DFT results

Calculations on SrSnP in P4/nmm, tetragonal with r²SCAN+rVV10, from the Fermi surface yield a mean plasma frequency of 4.15 eV.
Calculations on CaPdN in P4/mmm with r²SCAN+rVV10, from the Fermi surface yield a mean plasma frequency of 4.84 eV.
Calculations on BaAg$_{2}$CuSe$_{3}$ in P2$_{1}$/m, monoclinic with r²SCAN, from the Fermi surface yield a mean plasma frequency of 3.46 eV.
Calculations on Ni4Bi13I6 in P2/m with r²SCAN+rVV10, from the Fermi surface yield a mean plasma frequency of 2.42 eV.
Calculations on eta-W$_{3}$Mn$_{3}$C with r²SCAN, from the Fermi surface yield a mean plasma frequency of 1.91 eV.
With r²SCAN, from the Fermi surface, we obtain for Ti$_{2}$Ni$_{3}$Pd$_{3}$ in P6$_{3}$/mmc, hexagonal a mean plasma frequency of 1.93 eV.
Calculations on Zr3Mo3Si2P in P-62m with PBE, from the Fermi surface yield a mean plasma frequency of 2.74 eV.
Calculations on ScNb$_{2}$C$_{2}$ in R-3m, rhombohedral with r²SCAN, from the Fermi surface yield a mean plasma frequency of 3.73 eV.